DFT results

Q: What does HSE06+D3 give for a free-standing 2D crystal of SnTeS<sub>4</sub> (C2/m, No. 12) (thickness 1 layer)?
A: The calculated E<sub>g</sub> is 1.40 eV.

Task: estimate the DFT-HSE06 result for In<sub>4</sub>Ag (I4/m, No. 87).
Answer: calculated E<sub>g</sub> 0.00 eV